| formula | symmetry | system | method | remark | result |
|---|---|---|---|---|---|
| non-crystalline Ga-Zn oxide of metal composition Ga:Zn = 2:1 | - | H atom (neighbours Ga at 1.62 Å (which has 3 O), Ga at 1.75 Å (4 O); nearest O at 2.53 and 2.58 Å) at an O vacancy with one H 3.6 Å away (charge 0; as H on metal; the missing O was bonded to 2 Ga and 1 Zn; the metals nearest to the vacant site are Ga at 1.6 Å, Ga at 1.8 Å, Zn at 2.1 Å, Ga at 3.2 Å and Ga at 3.3 Å) | r²SCAN | a learned potential made the glass; this form is never the stable one in HSE06 | net s spin on the atom (in its PAW sphere) 0.000 electrons |
| HZO (HfZrO4) | #7 | gallium substitutional on hafnium complexed with a tantalum substitutional on hafnium, polar orthorhombic phase, Hf and Zr in alternate (001) planes, charge +1, spin 1/2, about C1 symmetry, nucleus: Zr with 7 O at 2.01 to 2.35 Å, 2.35 Å from the atom with the most spin | HSE | a lower, rearranged state exists; the isotropic part lacks core polarization | axial ⁹¹Zr hyperfine coupling b (A∥ = a + 2b) -0.39 MHz |
| pristine (010) facet of β-phase Ga2O3 | - | N atom (in C2H6N; bonded to 2 C, and to 2 Ga of the surface) of reacted SiMe2(NMe2)2 (split into C4H12NSi (on Ga and O) and C2H6N (on Ga)), surface coverage 0.73 nm⁻² | r2SCAN+rVV10 | the surface is metastable, as it has a lower form; other products may be lower | bond length N-C 1.49 Å; shortest bond length N-Ga (to the surface) 2.01 Å; longest bond length N-Ga (to the surface) 2.05 Å; height above the adsorbate-free surface's top heavy atom 1.3 Å |
| bixbyite dysprosia | - | interstitial palladium, μ_i = μ_i(pure element) for every species | HSE | a lower state may be missing; a hybrid suits this metal reservoir poorly; the guest's 4f shell is frozen; not checked against measurements | formation energy with Fermi level at valence band top (charge 0) 3.62 eV; formation energy with Fermi level at valence band top (charge -2) 13.08 eV |
| zinc-blende SiGe | - | tantalum substitutional on silicon, an ordered alloy, charge -1, spin 1, about Td symmetry, nucleus: Ta with 4 Ge at 2.52 Å, part of the defect and with the most spin | HSE | transition-metal guests' couplings missed their lab check; the orbital term is left out, and may be large; the isotropic part lacks core polarization; in a test radical the isotropic part was over 25% off the all-electron value | axial ¹⁸¹Ta hyperfine coupling b (A∥ = a + 2b) 0.00 MHz |
| [Hf(C4H4O5)(H2O)5]²⁺(aq) | - | dodecahedral, singlet, ligand bound by 1 alcohol O and 2 carboxyl O, protonated at carboxyl O; ligand, in any protonation state: L-malate | ωB97M-V/SMD//B3LYP-D4 with 12 explicit outer waters | - | total intrinsic atomic orbital charge on the outer waters 0.67 e |
| hydroxylated monoclinic HfO2(-111) with 2.3 terminal and 2.3 bridging OH/nm² | - | reaction O-Zr(NMe2)3* + H2O → O-Zr(NMe2)2(OH)* + HNMe2 (co-reactant's ligand exchange; following O-H* + Zr(NMe2)4 → O-Zr(NMe2)3* + HNMe2; the grafted Zr is bonded to two O of the surface), 1.31 nm² surface cell | r2SCAN+rVV10 | not checked against measurements | adsorption energy before reaction (negative if bound) -1.36 eV; reaction energy (from the separated reactants to the separated products) -0.71 eV; reaction energy (from the separated reactants to the adsorbed products, before desorption) -1.22 eV; desorption energy of the gaseous product 0.52 eV |
| hydroxylated α-cristobalite SiO2(101) (single silanols, 4.9 OH/nm²) | - | band of the bend of OH bonded to Si (mixed with the Si-O stretch of OH bonded to Si; motion of the slab's own bonds; the higher in wavenumber of 2 such; one mode per cell) at the reacting site before the step O-HfCl3* + glycol → O-HfCl2(OCH2CH2OH)* + HCl (earlier: HfCl4 binds at O-H and loses Cl as HCl), cell area 1.6 nm² | GGA-PBEsol | not checked against measurements; rough, from few k-points | infrared intensity (per cell, summed over both in-plane directions) 130 km/mol |
| cubic BAs | F-43m | Ar migration by the interstitial mechanism, path: the lowest for long-range travel, charge 0 | GGA-PBEsol | not checked against measurements | lowest principal value of the saddle's elastic dipole less the ground state's orientation average (positive if it expands the crystal) -3.9 eV; middle principal value of the saddle's elastic dipole less the ground state's orientation average (positive if it expands the crystal) -2.5 eV; highest principal value of the saddle's elastic dipole less the ground state's orientation average (positive if it expands the crystal) 17.9 eV |
| CH3CHI on Ru(0001) with 1.9 chd nm⁻² preadsorbed | - | 1.59 nm² cell, chd: 1,3-cyclohexadiene | r2SCAN+rVV10//rev-vdW-DF2 | the same calculation in rev-vdW-DF2 missed its lab check on clean surfaces; an adsorbed state may be short-lived | formation energy (against CH4(g), HI(g) and H2(g)) 2.31 eV |
| bare (10-10) surface of AlN | - | etch step CH2F2(g) → CH2 (on 1 N) + 2 F (each on 1 Al), with the surface's Al-N formed, and Al-N parted (CH2F2 breaking its C-F bond), 0.93 nm² surface cell | r2SCAN+rVV10 | crowded by its periodic images | zero-point correction to the activation barrier (from the adsorbed state) -0.06 eV; zero-point correction to the transition-state energy (relative to the separated reactants) -0.02 eV; zero-point correction to the adsorption energy before reaction 0.03 eV; zero-point correction to the reaction energy (from the separated reactants to the product) -0.01 eV |
| beta-silicon nitride | #176 | hafnium substitutional on silicon complexed with a hafnium substitutional on silicon, charge -1, spin 1/2, about C1 symmetry, nucleus: Si with 4 N at 1.67 to 1.77 Å, 3.07 Å from the atom with the most spin | DD-PBE0 on HSE06 geometries | - | net spin on the atom (in its Voronoi cell) 0.009 electrons |
| SiH4* → SiH3* + H* (MnP-type RhSi(011), b < a < c, Si-terminated, precovered with 15.2 Si nm⁻²) | - | surface cell area 1.58 nm² | optB88-vdW//rev-vdW-DF2 | the same calculation in rev-vdW-DF2 missed its lab check on clean surfaces' barriers | activation barrier from the adsorbed reactant 0.77 eV; reverse activation barrier from the separately adsorbed products 1.60 eV; energy of the transition state relative to the gas-phase reactant 0.42 eV |
| gallium(III) nitride (GaN) | - | calcium substitutional on gallium complexed with a phosphorus substitutional on nitrogen, charge 0, spin 1/2, about C3v symmetry, nucleus: Ga with 4 N at 1.96 to 1.97 Å, 3.06 Å from the atom with the most spin | PBEsol on HSE06 geometries | - | quadrupole coupling eQVzz/h of ⁶⁹Ga 1.04 MHz; net spin on the atom (in its Voronoi cell) 0.002 electrons |
| the reaction HfCl4* + SiI3* → HfCl3* + SiClI3* on Si-terminated HfSi(210) (axes b < c < a) | - | - | rev-vdW-DF2 | this method missed its lab check; an adsorbate has partly split; close to its periodic image, so may depend on the cell's size; the barrier may be too low, as DFT didn't follow the whole path; a much lower path may exist | activation barrier from the separately adsorbed reactants 1.73 eV |
| InF3(01-12) | - | ligand transfer F* + GeCl4 → Cl* + GeFCl3, which hands Cl to a top In atom (originally bonded to 6 F), 1.17 nm² surface cell | ωB97M-V//r2SCAN+rVV10 | r2SCAN+rVV10 missed its lab check on barriers; a more strongly bound state lies off this path | overall barrier (largest rise from any state to a later one, desorption included) 0.37 eV |
| a-In–Ga–Zn–O with cation ratio In:Ga:Zn = 1:2:1 | - | O atom (bonded to 2 In and 1 Ga; 2.66 Å from the defect) at interstitial H (charge -1; as H on metal; nearest metals Ga at 1.6 Å, Ga at 1.8 Å, Ga at 2.8 Å, In at 3.0 Å and Ga at 3.2 Å) | r²SCAN | not checked against measurements; a learned potential made the glass; usually not the lowest form at this charge; without the cell's charged background, about 0.2 eV higher per unit of positive charge; with the core hole its sign may differ | initial-state O 1s binding-energy shift (relative to its element's mean in the defect-free film) 0.15 eV; initial-state O 1s binding-energy shift (relative to the same atom without the defect) -0.04 eV |
| O vacancy with 2 added H atoms near the amorphous HfO2/amorphous SiO2 interface | - | 0.8 angstroms inside the SiO2 (amorphous) from interface 1 | HSE | one site in one model; not checked against measurements | binding energy (positive if bound) relative to 2 free H atoms (charge +1 before and after) 3.90 eV; binding energy (positive if bound) relative to 2 free H atoms (charge 0 before and after) 4.01 eV; binding energy (positive if bound) relative to 2 free H atoms (Fermi level at mid-gap of amorphous HfO2) 4.50 eV; binding energy (positive if bound) relative to 2 free H atoms (Fermi level at the CBM of amorphous HfO2) 4.01 eV |
| Cd-substituted AlSb (F-43m, 1.56% Cd occupancy on the Al site, 2.7×10²⁰ cm⁻³) | - | without spin-orbit coupling, r2SCAN+rVV10 cell size and shape kept as before doping, periodically spaced neutral dopants | TASK on r2SCAN geometries | the same calculation in HSE06 missed its lab check | optical effective mass of the holes 0.434 m_e; unscreened plasma energy 0.922 eV |
| aqueous reaction Si(OH)F2-NHSiH3 + H3PO4 + H3O⁺ (Si–N cleavage, silicon nitride cluster model) | - | 1 M pre-complexed etchant, +3 explicit H2O, associative route | ωB97M-V/SMD//B3LYP-D4 | this method missed its lab check | electronic energy of the reactant complex relative to the separated reactants -41.6 kJ/mol; electronic energy of the first transition state relative to the separated reactants (Si-O forms) -27.1 kJ/mol; electronic energy of the first intermediate relative to the separated reactants (adduct) -44.3 kJ/mol; electronic energy of the second transition state relative to the separated reactants (H transfer) -27.6 kJ/mol; electronic energy of the second intermediate relative to the separated reactants (adduct) -80.9 kJ/mol; electronic energy of the product complex relative to the separated reactants -104.9 kJ/mol |
| P substituting for Co at the coincidence interface of Si-terminated CoSi2(111) with bcc Ta(110) | - | one impurity atom per 1.22 nm², near-coincidence match of 5:8 surface cells, in-plane rotation 24.7°, misfit accommodated by straining the tantalum 0.5% and -1.5% | RPBE | not checked against measurements; an idealized interface, with no sites tried inside the Ta | segregation energy from a substitutional site in bulk CoSi2 (negative if bound) (most stable site) 0.06 eV |
| reaction SiH3Cl* → SiH3* + Cl* on Si-terminated NbSi2(10-12) precovered with 3.9 N(CH3)2 per nm² | - | surface cell area 1.53 nm² | harmonic transition-state theory on optB88-vdW//rev-vdW-DF2 | the same calculation in rev-vdW-DF2 missed its lab check on clean surfaces' barriers; an adsorbed state may be short-lived; the layer rearranges into a higher form than its reference, and a lower one may exist; only an estimate, as no saddle converged | log10 of the forward rate constant in s⁻¹ (200 °C) 6.1; log10 of the forward rate constant in s⁻¹ (300 °C) 6.9; log10 of the forward rate constant in s⁻¹ (400 °C) 7.4 |
| tantalum monocarbide (TaC) | #225 | freestanding 0.47-nm-thick (110)-oriented thin film, 3-layer slab at 300 K, current in the [001] direction | PBEsol on rescaled r2SCAN geometries | not checked against measurements | ballistic conductance per width (Fermi level shifted by -0.2 eV) 4.55 G₀/nm; ballistic conductance per width (Fermi level shifted by -0.1 eV) 4.12 G₀/nm; ballistic conductance per width (Fermi level shifted by +0.1 eV) 3.75 G₀/nm; ballistic conductance per width (Fermi level shifted by +0.2 eV) 3.66 G₀/nm |
| non-crystalline In-Ga oxide of metal composition In:Ga = 1:2 | - | Ga atom (bonded to 4 O; 3.67 Å from the defect) at interstitial H (charge -1; as H on metal; nearest metals Ga at 1.6 Å, In at 2.5 Å, Ga at 2.7 Å, Ga at 2.8 Å and In at 3.5 Å) | r²SCAN | such values missed their lab check; a learned potential made the glass; usually not the lowest form at this charge; includes a lasting rearrangement of the glass | quadrupole coupling C_Q of ⁷¹Ga 13.1 MHz; field-gradient asymmetry η 0.64 |
| SiO2 on (110)-oriented Si | - | O atom (bonded to 1 Si at 1.60 Å and 1 Sb at 1.94 Å with an angle of 149°; bonded to the added Sb; 1.9 Å into the amorphous SiO2 from the interface) at a Si dangling bond (backed by two O and one Si) with Sb in place of the Si (charge 0; 1.7 Å into the amorphous SiO2 from the interface) in a stack | HSE06 ΔSCF | atoms' shifts narrowly missed their lab check; one small model of the interface | core-level O 1s binding-energy shift (relative to the mean line inside the amorphous SiO2 without the defect) -1.67 eV |
| Si–Si bond cleavage in the silicon cluster model SiHF2-SiH3 by OH⁻ in the presence of N(CH3)4⁺ in aqueous solution | - | associative alternative to the most favorable pathway found, 1 M etchant as a preformed complex, 3 added explicit waters | ωB97M-V/SMD//B3LYP-D4 | this method missed its lab check; rough, as a constrained structure stands in for a saddle | Gibbs energy barrier at 25 °C (largest rise from the reactants or any minimum reached first) 52.8 kJ/mol |
| perovskite cell of 8 BaTiO3 units with co-substitution of 1 Ba by Bi and 1 Ti by Sc | - | single quasirandom supercell, fully relaxed at zero pressure, R3m phase, pseudocubic lattice parameters a ≤ b ≤ c | GGA-PBEsol | not checked against measurements; the cell is polar, so this may be a frozen ferroelectric's response; includes local shifts around the defects | ionic polarization from formal charges 29.0 μC/cm² |
| a Ge dangling bond (backed by two Ge and one O) near the interface of GeO2 on Ge(001) | - | 0.9 Å into the Ge from interface 1, total charge 0, reaction: Ge-H + NH3 → Ge-NH2 + H2 | RPBE | one path at one site in one model; the bonds that change differ from those named; an end point may not be fully relaxed; may include a change elsewhere in the stack; more than one step, with one saddle converged; not checked against measurements | reverse barrier 1.75 eV |
| TiN(111), with a full layer of NH in the places of the next N | - | surface Ti atom (bonded to 3 N, and to 2 F of the adsorbate; 1.0 Å above the adsorbate-free surface's top heavy atom) beside reacted XeF2 (split into Xe (with no bond to the surface) and 2 × F (on Ti)), coverage 1.08 per nm² | r2SCAN ΔSCF on r2SCAN+rVV10 geometries | its lab check passed, but had no case like this; an idealized termination; other products may be lower | core-level Ti 2p3/2 binding-energy shift (relative to the substrate's own line) 1.55 eV; initial-state part of the Ti 2p3/2 shift (relative to the substrate's own line) 0.91 eV; final-state (screening) part of the Ti 2p3/2 shift (relative to the substrate's own line) 0.64 eV |
| Ag at an Mo site in a-Mo2C | - | sample mean, one value per site | RPBE on r2SCAN geometries | not checked against measurements; a learned potential made the glass; only 2 sites gave a value; sites were chosen for an easy hop of the host's atom | barrier to hop into a neighbouring Mo vacancy 0.13 eV; activation energy of the vacancy hop relative to Mo's own (barrier difference less binding) -1.00 eV |
| bilayer of ZrSSe (S-Zr-Se from the bottom) on GaSe midway between AbbA BcA and AbbA CaB stacking | - | stacking sequence read from the bottom up, capital letters denote anions, lattice-matched by strain | optB86b-vdW | not checked against measurements | electrostatic potential step (vacuum above minus below) -95.8 mV |
| a-In–Ga–Zn–O with cation ratio In:Ga:Zn = 2:1:2 | - | In atom (with a share of the trapped electrons; neighbours O at 2.19, 2.19, 2.25 and 2.29 Å; nearest metal In at 2.85 Å; 1.97 Å from the defect) at an O vacancy holding one H (charge -1; as H on metal; the missing O was bonded to 2 In and 2 Zn; nearest metals In at 2.0 Å, Zn at 2.0 Å, In at 2.1 Å, Zn at 2.3 Å and Ga at 3.4 Å) | LAK ΔSCF on r2SCAN geometries | not checked against measurements; a learned potential made the glass; it may ionize in a larger cell; metals trap two of the electrons, and in HSE06 such forms are almost never as stable as charge +1; without the cell's charged background, about 0.2 eV higher per unit of positive charge | core-level In 3d binding-energy shift (relative to its element's mean in the defect-free film) -0.47 eV |